{"formula": "Ag3Bi2Ni3", "sg": "Pm", "xc": "AM05", "remark": "doubtful: it includes the strain energy of another functional's geometry", "formation energy from the elements [eV/atom]": 0.18}
{"formula": "GaGeSbSe4", "sg": "I-4m2", "case": "at 6 GPa", "xc": "DFT-r2SCAN", "near-Fermi-level density of states (DOS, window half-width ≈ 0.2 eV) [states/eV per atom]": 0.236}
{"formula": "C2Nb2TaV", "sg": "Cm", "case": "uniaxial strain ε = +2.4% along [100]", "xc": "DFT-r2SCAN", "cell parameter a [Å]": 11.30, "lattice parameter b [Å]": 3.059, "unit cell dimension c [Å]": 5.326, "theoretical density [g/cm³]": 9.130, "average distance from each atom to its closest neighbor [Å]": 2.126, "shortest Ta–X distance (X in the first shell) [Å]": 2.156}
{"formula": "GeO8Si2Sn", "sg": "P-4m2", "xc": "rigid-ion Morse (force field)", "mean atomic volume [Å³ per atom]": 20.6}
{"formula": "GaP", "xc": "PBE0@PBE", "calculated E_g^dir [eV]": 3.456, "expt.": "smallest direct gap = 2.9 eV"}
{"formula": "hexagonal PtSn", "case": "uniaxial strain ε = +1% along [11-20]", "xc": "WC", "total DOS at the Fermi energy [states/eV per atom]": 0.387, "Fermi-surface average of v_F [10⁵ m/s]": 9.374}
{"formula": "PdTe2", "case": "two-dimensional crystal, biaxially strained in plane by -1%", "xc": "DFT-r2SCAN", "E_strained − E_unstrained [meV per atom]": 1.661, "mean normal membrane stress (tension positive) [N/m]": -0.397}
{"formula": "Co4GaGe3", "sg": "R3", "xc": "DFT-PBEsol", "magnetic moment [Bohr magnetons per atom]": 0.13}
{"formula": "BaK2S2", "sg": "P-3m1", "xc": "DFT-PBEsol", "average electron effective mass [m0]": 0.32}
{"formula": "O2Zr", "sg": "P42/nmc", "case": "+3.6% (001) biaxial strain", "xc": "GW (G₀W₀@PBE)", "calculated E_g^dir [eV]": 4.829, "expt.": "O2Zr (tetragonal, P42/nmc): smallest direct gap = 5.87 eV (film, nanostructure, 5 nm layers in Al2O3 nanolaminate, Al2O3 absorption subtracted, optical transmission and reflection)"}
{"formula": "Br4LiNa3", "sg": "P-43m", "xc": "DFT (LDA)", "formation energy from the elements [eV/atom]": -1.71}
{"formula": "N3Nb2Ta4", "sg": "C2/m", "xc": "DFT-PBEsol", "remark": "doubtful: it includes the strain energy of another functional's geometry", "formation energy from the elements [eV/atom]": -1.06}
{"formula": "O4ScTa", "sg": "I-4m2", "xc": "SevenNet-l3i5 (machine-learned potential)", "lowest ω_opt(Γ) (< 0 if imaginary) [1/cm]": 108.5}
{"formula": "CoNiRuSi6", "sg": "P3m1", "xc": "DFT-PBEsol", "mean atomic volume [Å³ per atom]": 13.4}
{"formula": "K2NiF4-type Ca2SiO4", "sg": "I4/mmm", "xc": "r2SCAN+rVV10", "remark": "doubtful: it includes the strain energy of another functional's geometry", "formation energy from the elements [eV/atom]": -3.28, "expt.": "Ca2SiO4 (β, P21/c): formation enthalpy = -551.5 kcal/mol (298 K)"}
{"formula": "Al2AsN", "sg": "Cm", "case": "+0.5% (010) biaxial strain", "xc": "DFT-r2SCAN", "cell parameter a [Å]": 12.96, "lattice parameter b [Å]": 3.548, "unit cell dimension c [Å]": 6.148, "theoretical density [g/cm³]": 3.771, "average distance from each atom to its closest neighbor [Å]": 2.055, "shortest N–X distance (X in the first shell) [Å]": 1.890}